{"formula": "a Si dangling bond (backed by three Si) near the interface of SiO2 on Si(001)", "case": "0.8 Å into the Si from interface 2", "xc": "TASK", "remark": "one site in one model; the same calculation in HSE06 failed its lab check", "Fermi energy relative to the Si VBM at which charge states 0 and -1 are equally stable [eV]": 0.63}
{"formula": "O vacancy near the interface of a HfO2 and SiO2 bilayer on Si(001), HfO2 outermost", "case": "3.5 Å into the amorphous HfO2 from interface 2, the first interface of SiO2 with HfO2, at a site bonded to 3 Hf", "xc": "HISS", "remark": "one site in one model; one charge is only metastable; the defect moves or rebonds away from this site; a nearby site is lower; a lower state of another sort isn't counted; a lower structure may be missing; the same calculation in HSE06 missed its lab check", "Fermi energy relative to the Si VBM at which charge states +2 and +1 are equally stable [eV]": 2.74}